LaYGa4 in I-4m2 by r²SCAN => states at the Fermi level per eV per atom of its element (La 5d) 0.87, states at the Fermi level per eV per atom of its element (La 4f) 0.073, states at the Fermi level per eV per atom of its element (Y 4d) 0.83, states at the Fermi level per eV per atom of its element (Ga 4s) 0.013, states at the Fermi level per eV per atom of its element (Ga 4p) 0.28